DFT results

* β-HfB2O5, at 300 kelvin: r2SCAN median free path (heat carriers) 130 nm, median speed (heat carriers) 4.1 km/s, median lifetime (heat carriers) 29 ps
* tetragonal Cu4HfTe4 [I-42m, #121], at 600 kelvin: r2SCAN+rVV10 lattice thermal conductivity within one 100 nm grain (a) 1.2 W/(m K), lattice thermal conductivity within one 100 nm grain (b) 1.2 W/(m K), lattice thermal conductivity within one 100 nm grain (c) 1.0 W/(m K)